Simulation summary

Calculations on Hf4In2N3 in #164 with DFT (r2SCAN) yield a density of 11.87 g/cm³, a cohesive energy of 6.26 eV/atom and a states at Fermi level of 0.277 per eV per atom. Calculations on H in an interstitial position in aeschynite-type calcium metaniobate with the study of a defect (r2SCAN, against HSE06's band edges, with one trapped carrier's self-interaction removed) yield a defect's formation energy in mid-gap, under the growth that favours it of -0.65 eV. With DFT (r2SCAN), we obtain for Be15Au22Ir10 in #10 a shear modulus of 39 GPa and a Young's modulus of 109 GPa. Calculations on CdMgAgTlSe4 in #82 (no spin) with DFT (r2SCAN) yield a formation energy of -0.67 eV/atom. With r2SCAN+U, we obtain for lead hafnium oxide in #167 a net magnetic moment of 0.00 μB/atom. With hybrid DFT (HSE06), we obtain for AgY5Se8 in #12 a computed least direct gap of 1.75 eV and a computed band gap with spin-orbit coupling of 1.63 eV. Calculations on FeTeS in #31 with DFT (r2SCAN) yield a volume of 17.3 Å³/atom. With r2SCANh, we obtain for Hf3O3N2 in #63 a formation energy of -2.99 eV/atom. With r2SCAN+rVV10, we obtain for Sr2CN2F2 in #64 a volume of 14.7 Å³/atom. Calculations on Mg8InBi6 in R-3 with r2SCAN+rVV10 yield a volume of 28.2 Å³/atom. Calculations on In2C3N6 in #182 with DFT (r2SCAN) yield a density of 3.76 g/cm³, an energy above competing phases of 1 meV/atom and a cohesive energy of 5.16 eV/atom. With r2SCAN+rVV10, we obtain for the Pd2RhCa3Li3(10-10) surface in #189 (another cut) a surface energy of 0.90 J/m2. Calculations on Ni3Th in #71 with r2SCAN+rVV10 (remark: the magnetic order is undecided) yield a size of the spin polarisation at Fermi level of 30 % and a lead of parallel spins over the best other order of 0.2 meV per magnetic atom. With DFT (r2SCAN), we obtain for the Ba24IrB8O24P7(10-11) surface in #156 a surface energy of 0.64 J/m2. Calculations on TaZnSbO6 in #102 with hybrid DFT (HSE06) yield a formation energy of -2.04 eV/atom. Calculations on BaSi2S5 in #167 with DFT (r2SCAN) yield a bulk modulus of 33 GPa. Calculations on the covellite cupric sulfide(10-10) surface in #194 with DFT (r2SCAN) yield a surface energy of 0.47 J/m2. Calculations on Hf3Tl4O12 in #2 with DFT (r2SCAN) yield a computed band gap of 1.62 eV. Calculations on the Na6CaS4O16(0 0 1) surface in #2 with r2SCAN+rVV10 (remark: about 1.3 eV more on a face of like energy) yield a semilocal electron affinity of 0.40 eV and a semilocal ionisation energy of 6.53 eV. Calculations on CoKO2 in #194 with r2SCAN+U yield a shear modulus of 91 GPa and a Young's modulus of 227 GPa. Calculations on CdBi6Y7Pb2Te24 in #160 with r2SCAN+rVV10 yield a density of 6.56 g/cm³, an energy above competing phases of 86 meV/atom, a cohesive energy of 3.66 eV/atom and a states at Fermi level of 0.48 per eV per atom. With r2SCAN+rVV10, we obtain for AgBa4Na3Te4F4 in #111 a density of 5.18 g/cm³, an energy above competing phases of 14 meV/atom and a cohesive energy of 4.26 eV/atom. Calculations on MnTbSi in #129 (elements: metals) with DFT (r2SCAN) yield an energy of the cheapest swap of two unlike atoms of 2.77 eV. With hybrid DFT (HSE06), we obtain for SnF3 in #148 a computed least direct gap of 4.74 eV.